First-principles data

CdHg3ZnTe5 (space group Cm, #8), neutral V_Te defect (site 2 of 5), 30-atom supercell, referenced to the pure elements; PBEsol; E_f 1.55 eV
Sc3Te4 (space group Pbam), neutral Te vacancy (4-fold site), 28-atom cell, Sc-rich; PET-OMAD-S (machine-learned potential); E_f 1.23 eV